The initial uptake of tetrakis(dimethylamido)hafnium after the inhibitor trimethoxy(propyl)silane (100 Pa; a layer with a one-molecule gap in each cell wherever it stays) on bare W(110) versus hydroxylated monoclinic ZrO2(-111), with 4.5 bridging OH per nm² (precursor at 10 Pa) was studied in transition-state theory on rev-vdW-DF2//r2SCAN+rVV10 (no better than guessing on published processes) (remark: this method missed its lab check on sticking probabilities; first steps on ideal surfaces, not a film's selectivity; this approach missed its lab check on selectivity; uptake on ZrO2 may be too low), where its log10 of the uptake rate ratio of W(110) to ZrO2 at 150 °C equals 0.0.